First-principles data

According to HSE06 (relaxed in HSE06), H at an interstitial site in amorphous In-Mg oxide (In:Mg = 5:1 at. ratio) (145-atom sample no. 2) (remark: a learned potential made the glass; the activation energy is too high, to judge by measurements on In-Ga-Zn oxides) has an activation energy for long-range migration out of the deepest trap site, charge +1 of 1.51 eV.
According to HSE06 (relaxed in HSE06), H at an interstitial site in amorphous In-Sn oxide (In:Sn = 9:1 at. ratio) (153-atom sample no. 1) (remark: a learned potential made the glass; the activation energy is too high, to judge by measurements on In-Ga-Zn oxides) has an activation energy for long-range migration out of the deepest trap site, charge +1 of 1.42 eV.